Calculated properties

Within r²SCAN, an O atom (bonded to 3 In; 3.11 Å from the defect) (the higher in shift of 2 such) at an O vacancy holding one H (charge -1; as H on metal; the missing O was bonded to 1 In, 1 Ga and 1 Zn; nearest metals In at 1.5 Å, Ga at 1.6 Å, Ga at 2.6 Å, Ga at 3.5 Å and Ga at 3.6 Å) in glassy InGaZnO4 (remark: not checked against measurements; a learned potential made the glass; the structure isn't a minimum in HSE06; metals trap two of the electrons, and in HSE06 such forms are almost never as stable as charge +1; without the cell's charged background, about 0.2 eV higher per unit of positive charge; with the core hole its sign may differ) is found to have an initial-state O 1s core-level binding energy shift relative to the O average in the defect-free film of -0.50 eV and an O 1s binding energy shift without final-state effects, relative to the same atom in the absence of the defect of -0.08 eV.
The reaction Co(py)* + pyridine(g) → Co(py)2* (py = pyridine) at a top Co atom (originally bonded to 5 Cl) on CoCl2(10-14) surface (1.49 nm² cell) was studied in r²SCAN+rVV10 (remark: not checked against measurements), where its energy of reaction for ligand uptake equals -0.47 eV.
an adlayer of N(CH3)2 on Si-terminated PtSi(011) (axes b < a < c) (1.58 nm² cell) was studied in RPBE//rev-vdW-DF2 (remark: not checked against measurements; the surface itself rearranges; a forced packing, past saturation), where its E_f/adsorbate (mean) at 6.3 per nm², gas references CH4, NH3 and H2 equals 2.77 eV and its E_f/adsorbate (mean) at 7.6 per nm², gas references CH4, NH3 and H2 equals 3.63 eV.
Within rev-vdW-DF2//r²SCAN+rVV10, the etch step (*N)2(*NH)SiF + HCl(g) + NH3(g) → (*N)2SiClF···*NH2 + NH3(g) (HCl adding across the Si-N back bond (to *NH), with NH3 as the proton's relay) on (0001) face of beta-Si3N4 carrying 6.0 NH2 and 6.0 NH groups per square nanometer (1.50 nm² cell) (remark: r2SCAN+rVV10 missed its lab check on barriers; a higher saddle may lie on the way; the saddle covers only a later part of the step; the saddle covers only part of the step) is found to have a reverse activation energy from an intermediate of 1.70 eV.
Within ωB97M-V//ωB97X-D3(BJ), the gas-phase dissociation VMe4⁻ → VMe3 + CH3⁻ (remark: not checked against measurements) is found to have a 0 K dissociation energy of 3.76 eV.
Within GGA-PBEsol, MoSi2 [I4/mmm] (C11b structure, in compression along [110], other stresses relaxed) (remark: not checked against measurements; in r2SCAN an instability sets in before the peak) is found to have an ideal compressive strength σc (first local maximum in true stress) of 90.1 GPa and a nominal compressive strain at the stress maximum of 17.2 %.
Within HSE06-D3(BJ)//r²SCAN+rVV10 with a CCSD(T) cluster correction, the etch step (*O)2Si(OH)2 + HF(g) → (*O)SiF(OH)2 + *OH (HF breaking the Si-O back bond; once the site has reacted with 1 H2O) on amorphous SiO2 with 4.1 OH per nm² (at the Si that starts bonded to O at 1.61, O at 1.63, O at 1.63 and O at 1.63 Å, whose 1.63 Å bond breaks, 1.45 nm² cell) (remark: not checked against measurements; one patch of a glass that a learned potential made; one site of one small amorphous model; the surface is metastable, as it has a lower form) is found to have a ΔE_ads prior to reaction (< 0 when bound) of -0.55 eV and a product energy relative to the separated reactants of -0.33 eV.
thiophene adsorbed on Si0.5Ge0.5(100)-(2×1), with one H on each dimer atom (coverage 0.82 per nm², intact) was studied in ωB97M-V//r²SCAN+rVV10 (remark: not checked against measurements; one random arrangement of the alloy), where its adsorption energy, defined as E(adsorbate/surface) − E(surface) − E(free adsorbate) equals -0.40 eV.
Within r²SCAN+rVV10, the reaction Mo(CO)6 → Mo(CO)5* + CO on Si(100)-(2×1), with one Cl on each dimer atom (1.18 nm² cell) (remark: not checked against measurements) is found to have an E(adsorbed products) − E(separated reactants) of 0.85 eV, a reaction energy to the fully separated products, referenced to the separated reactants of 0.99 eV and a ΔE_des (gaseous product) of 0.13 eV.
thermal ALD of Ru on Ru(0001) from Ru(MeCp)2, then NH3, then H2 (doses: 10 Pa for 2 s then 100 Pa for 10 s then 100 Pa for 10 s, with 5 s purges) was studied in a mean-field microkinetic model on r²SCAN+rVV10//rev-vdW-DF2 (worse than guessing on published processes) (remark: this model missed its lab check; the model has no sink for the precursor's carbon, so any that stays limits growth; self-limited growth, with solid C favoured), where its net growth per cycle (GPC) of Ru at 400 °C equals 0.56 atoms/nm².
Within LDA + Landauer transport, the (032) twin boundary in C54 TiSi2 (with a the shortest axis and c the longest) (remark: the same calculation in r2SCAN missed its lab check on pure metals' clean boundaries; its magnetic state is unsure) is found to have a RA of 1.78 fΩ m², an average electron reflection coefficient of 52.4 % and a Landauer–Büttiker conductance per unit area of 0.2937 ×10¹⁵ S/m².
a pair of neutral P and Rb atoms in vacuum (lowest electronic state found, relative to the separate atoms) was studied in scalar-relativistic Hartree-Fock (remark: not checked against measurements), where its pair interaction energy at an interatomic distance of 1.8 Å equals 7.292 eV, its pair interaction energy at an interatomic distance of 2 Å equals 4.504 eV, its pair interaction energy at an interatomic distance of 2.2 Å equals 2.720 eV, its pair interaction energy at an interatomic distance of 2.4 Å equals 1.249 eV and its pair interaction energy at an interatomic distance of 2.6 Å equals 0.454 eV.
Within HSE, vanadium (V, which isn't a vacancy) on W's site in 2H-WSe2 [P63/mmc] (remark: not converged with the cell's size; this method missed its lab check on levels) is found to have a ZPL energy for electron capture by the 0 charge state of 1.22 eV, an E_rel (e⁻ capture at q = 0) of 0.01 eV, a peak photon energy emitted if electron capture by the 0 charge state is radiative of 1.21 eV and a free-to-bound emission linewidth at 300 K (electron capture in charge state 0) of 0.05 eV.
A C atom (in C2H6Al; bonded to 3 H and Al; one of 2 alike) of reacted AlMe3 (split into C2H6Al (on O) and CH3 (on Al)) on amorphous Al2O3 with 7.2 OH per nm² (coverage 0.90 per nm²) was studied in PBEsol ΔSCF on r²SCAN+rVV10 geometries (remark: its lab check passed, but had no case like this; one small patch, and a learned potential made the glass; the surface is metastable, as it has a lower form; other products may be lower), where its BE(C 1s) relative to E_vac of the surface prior to adsorption (single-line experimental calibration) equals 288.10 eV.
Within ωB97M-V/C-PCM//B3LYP-D4 with no outer waters and a literature proton hydration energy, the aqueous-phase H⁺ dissociation step from HCO3⁻ to CO3²⁻ (ligand, in any protonation state: carbonate) (remark: the same calculation in ωB97M-V/SMD missed its lab check) is found to have a dissociation constant (pKa, 25 °C) of 25.2.
a-In-Ga-O (In:Ga = 3:1) containing an H_i defect (180-atom sample no. 1, Fermi level at the conduction band minimum, against ½H2) was studied in HISS (remark: a learned potential made the glass; not checked against measurements; includes a lasting rearrangement of the glass), where its lowest formation energy over all sites for a hydroxyl next to two trapped electrons at charge -1 equals -0.68 eV.
Within rev-vdW-DF2//PBE0-D3(BJ), the gas-phase reaction AlH2Br → AlH + HBr (remark: the same calculation in ωB97M-V missed its lab check on main-group barriers; the saddle lies below the separated products) is found to have an activation enthalpy at 298 K (one step) of 234.9 kJ/mol.
Within r²SCAN, a substitutional H on an O site in amorphous indium gallium oxide (In/Ga = 2/1) (mean over sites, Fermi level at the conduction band minimum, against ½O2 and ½H2) (remark: a learned potential made the glass; not checked against measurements) is found to have a formation energy in charge state +1 of 2.90 eV.
(Ga, F) co-substituted perovskite SrHfO3 (1 Ga on Hf sites and 1 F on O sites per 8 formula units) (lowest arrangement found, stress-free, space group P1, pseudocubic axes a ≤ b ≤ c) was studied in DFT-LDA (remark: not checked against measurements; includes local shifts around the defects), where its avg. Hf polar shift ∥ a equals 0.001 Å, its mean polar off-centring of hafnium along the b axis equals 0.005 Å, its mean polar displacement Δ_Hf along c equals 0.021 Å and its ionic polarization calculated from formal charges equals 1.3 μC/cm2.
Within HSE06-D3(BJ)//r²SCAN+rVV10, the reaction Zn* + F* + Si(CH3)3(OCH3)(g) → Zn(OCH3)* + SiF(CH3)3(g) at a top Zn atom (originally bonded to 4 F and 1 O) on fluorinated wurtzite ZnO (10-10) surface with an F coverage of 11.9 nm⁻² (1.34 nm² cell) (remark: not checked against measurements; the surface is metastable, as it has a lower form) is found to have an energy of reaction for ligand uptake of -0.57 eV.
Within r²SCAN with semicore states, a Ga atom (bonded to 4 O at 1.83 to 1.88 Å) in amorphous indium gallium zinc oxide with an atomic ratio of In:Ga:Zn = 3:1:2 (defect-free, quenched sample 4) (remark: such values missed their lab check; a learned potential made the glass) is found to have a C_Q (e²qQ/h) of ⁷¹Ga of 16.4 MHz.
an isolated slab with 3 metal-atom layers built from bulk P21/c HfO2 in the (111) orientation (with 4 H2O taken up on each face per 49 Å² cell) was studied in LDA on r²SCAN+rVV10 geometries (remark: not checked against measurements), where its energy with respect to the bulk monoclinic (P21/c) phase and isolated H2O at 0 K equals -271.0 meV per cation.
decomposition of surface-bound Rh(cyclo-CCHCHCHCH)(CO)2 to adsorbed Rh(CO)2 and adsorbed cyclo-CCHCHCHCH on rhodium (111) was studied in RPBE//rev-vdW-DF2 (remark: this method puts whole depositions too far uphill; a ligand is bound by another atom than usual), where its surface reaction energy ΔE, each adsorbate in its own cell equals 0.62 eV.
Within r²SCAN, Ni substituting for Al at the Σ5 (310)[001] symmetric tilt grain boundary in CsCl-type RuAl (substituting for Al 2.0 Å from the boundary plane, one solute atom per 0.84 nm²) (remark: not checked against measurements) is found to have a segregation energy relative to a substitutional site in bulk RuAl (negative = favorable segregation) of -0.26 eV.